With r2SCAN+rVV10, we obtain for hexagonal TiTe2 (titanium ditelluride) [P6_3mc] a formation energy from the elements of -0.8 eV atom⁻¹. In the lab, TiTe2 (P-3m1) shows a formation enthalpy of -50.9 kcal/mol.
Calculations on Mg2CdSb2 [Ibca] with r²SCAN yield a volumetric mass density of 4.51 g/cc, a decomposition energy (negative if stable) of 12 meV per atom and a cohesion energy of 2.27 eV atom⁻¹.
With r²SCAN, we obtain for triclinic GaMg8Se12Zn3(1-20) surface [P1] (remark: may be polar) a specific surface energy of 0.5 J m⁻².
With r2SCAN+rVV10, we obtain for triclinic S18Sb11 [P1] a calculated Eg of 0.0 eV.
Calculations on monoclinic As5Ni5Te3(001) surface [C2/m] (spin polarisation off) with r²SCAN yield an electron work function of 4.6 eV.
With HSE06, as a correction to r2SCAN+rVV10, we obtain for the (20-1) facet of monoclinic BSe (boron monoselenide) [C2/m] an IP (HSE06) of 5.42 eV and an EA (HSE06, most stable surface) of 2.55 eV.
With r²SCAN, we obtain for a neutral Ag-site vacancy (V_Ag) in orthorhombic Ag2Se (silver(I) selenide) [Cmcm] (at the Ag-rich extreme) an E_form of 0.1 eV.
Calculations on Li5TiP3 [Imm2] with HSE06 yield a magnetic moment of 0.0 μB per atom.